First-principles data

H-doped Σ9 (221)[1-10] symmetric tilt grain boundary in fcc Cu, interstitial, 2.61 solute atoms/nm² by r2SCAN + Landauer transport (remark: this method missed its lab check on pure metals' clean boundaries) -> RA_doped − RA_clean 0.038 fΩ m², Sharvin-corrected specific resistance 0.286 fΩ m², electron reflection coefficient R (mean) 24.6 %, Landauer conductance per unit cross-sectional area 0.8595 ×10¹⁵ S/m²
interstitially dissolved C at the 53° asymmetric (12 -10 -2 3)/(-4 -6 10 13) grain boundary of hcp Ru, ML-potential energy ranking 90 of 123 (1 = lowest energy), solute loading 0.77 atoms per nm² by LAK + Landauer transport (remark: the same calculation in r2SCAN missed its lab check on pure metals' clean boundaries) -> RA_doped − RA_clean 0.022 fΩ m², Sharvin-corrected specific resistance 0.818 fΩ m², mean electron reflection probability for incidence from the (12 -10 -2 3) grain 52.9 %, mean electron reflection probability for incidence from the (-4 -6 10 13) grain 60.0 %, Landauer conductance per unit cross-sectional area 0.6910 ×10¹⁵ S/m²
Mn solute at the Σ19(116)[1-10] symmetric tilt GB in bcc Mo, substituted for Mo, areal solute concentration 1.63 atoms/nm² by LDA + Landauer transport (remark: the same calculation in r2SCAN missed its lab check on pure metals' clean boundaries; what a magnetic solute adds depends strongly on the functional; the functionals differ on the solute's moment; may not be converged; its magnetic state is unsure) -> RA_doped − RA_clean -0.061 fΩ m², Sharvin-corrected specific resistance 0.747 fΩ m², electron reflection coefficient R (mean) 49.0 %, Landauer conductance per unit cross-sectional area 0.6562 ×10¹⁵ S/m²